formula & system & method & remark & result \\
\hline
amorphous SiO$_2$ with a surface OH density of 4.1 nm⁻² & etch step (*O)3SiF + HCl(g) + NH3(g) → (*O)2SiClF + *OH + NH3(g) (HCl breaking the Si-O back bond, with NH3 as the proton's relay), Si site, starting coordination 1 F (1.58 Å) + 3 O (1.60, 1.61, 1.63 Å), rupture of the 1.63 Å bond, lateral cell area 1.45 nm² & rev-vdW-DF2//r2SCAN+rVV10 & r2SCAN+rVV10 missed its lab check on barriers; a higher saddle may lie on the way; one patch of a glass that a learned potential made; one site of one small amorphous model; the reference surface relaxed to a lower form; the saddle covers only a later part of the step; the surface is metastable, as it has a lower form & saddle-point energy relative to the separated-reactant asymptote -0.27 eV \\
SrTiO$_3$ glass & reaction Ti-O + H2 → Ti-H + H-O of one molecule with one Ti-O bond, at one 1.8 Å bond picked as typical, with the attacked Ti bonded to 4 O, and the leaving O to 1 Ti and 4 Sr at angles of 83°, 86°, 106° and 120° to the bond & r2SCAN+rVV10 & barely checked against measurements; a learned potential made the glass; other bonds change too; probably about 0.2 eV too low, to judge by coupled cluster on molecules; the search is unsure in glasses with a metal; reducing the cations instead may be far more favourable; the attacked bond doesn't fully break & relative TS energy ΔE$_{TS}$ (w.r.t. the gas-phase reactant and guest-free glass) 1.75 eV; transition-state energy above the molecule's lowest state beside the bond 1.90 eV \\